Compound  Space group  System  Method  Remark  Result
unsupported 6-cation-layer ZrO₂ (111) slab cleaved from the monoclinic P21/c phase  -  bare, Ti_Zr doping, 1 per 49 Å² cell, dopants in the first subsurface cation layer  PBEsol on r²SCAN+rVV10 geometries  the same calculation in r2SCAN+rVV10 missed its lab check  Ti seg. energy vs. mid-film position (favorable when negative) -0.143 eV per Ti
Ar at the Σ5 (310)[001] symmetric tilt grain boundary in bcc Mo  -  one solute atom per 0.78 nm²  DFT (r2SCAN)  only its sign was checked against measurements  free-surface minus interface segregation energy per solute atom (Rice-Wang, negative = embrittling), with the solute at its as-cleaved surface site -6.54 eV; change in ideal work of separation per area, solute remaining where cleavage leaves it -1.34 J m⁻²
Si₄₆N₃₂C₂₆H₂₈ model of a-SiCN:H at 21 at% H  -  reaction Si-C + HCl → Si-Cl + H-C of one molecule with one Si-C bond, one site selected for low TS energy, d(Si–C) = 1.94 Å, attacked Si with 2 N and 2 C neighbors, leaving C with 4 Si, ∠Si–C–Si = 85°, 91°, 134° from the attacked bond  r²SCAN on r²SCAN+rVV10 geometries  barely checked against measurements; the glass is a bond-switching model; this glass's gap and easiest reactions may be those of defects; probably about 0.2 eV too low, to judge by coupled cluster on molecules; the highest of 2 saddles; a higher saddle may lie on the way  energy of the activated complex relative to the free gas and the bare glass 1.08 eV; activation energy relative to the molecule's lowest-energy state next to the bond 1.38 eV
N dangling bond (backed by two Si) near the interface of Si₃N₄ on Si(001)  -  1.6 Å into the amorphous Si3N4 from interface 1, total charge 0, reaction: N-H → bare N + H in a nearby bond  HISS  one path at one site in one model; the bonds that change differ from those named; the products have a lower arrangement; not checked against measurements  reverse reaction barrier 0.71 eV; energy difference between final and initial states, E_f − E_i 1.89 eV
amorphous Ga-Zn mixed oxide with a molar Ga-to-Zn ratio of 2:1  -  O atom (bonded to 2 Ga and 1 Zn; 3.43 Å from the defect) at an O vacancy holding two H (charge +2; as one H on metal and a hydroxyl; the missing O was bonded to 2 Ga and 1 Zn; nearest metals Zn at 1.7 Å, Ga at 1.8 Å, Ga at 3.1 Å, Ga at 3.3 Å and Ga at 3.3 Å)  DFT (r2SCAN)  not checked against measurements; a learned potential made the glass; includes a lasting rearrangement of the glass; without the cell's charged background, about 0.2 eV higher per unit of positive charge; with the core hole its sign may differ  initial-state O 1s core-level shift (CLS) from the mean O binding energy in the defect-free film -0.07 eV; initial-state oxygen 1s core-electron binding energy minus that of the same atom without the defect -0.03 eV
MgSe₈Zn₇  F4̄3m  Ba on the Zn site, ordered compound, not a random alloy, Wyckoff site 4b, 4 × Se at d_avg = 2.47 Å  DD-RSH-CAM  -  ε(1+/0) − E_v 0.40 eV; E_c − ε(1+/0) 2.80 eV
V_O near the a-La₂O₃/a-HfO₂ interface  -  2.3 Å into the amorphous La₂O₃ from interface 1, site bonded to 4 La, E_F at the VBM of amorphous La₂O₃, vs. O₂ molecules  hybrid DFT (HSE06)  one site in one model; includes a wider rearrangement of the stack; a lower structure may be missing; not checked against measurements  defect formation energy E_f for q = +2 -1.68 eV
gaseous CH2CN  -  name: cyanomethyl radical  binary-encounter-Bethe (BEB) theory on G0W0 levels//ωB97X-D3(BJ)  this method missed its lab check  maximum total electron ionization cross section σ_max 5.87 Å²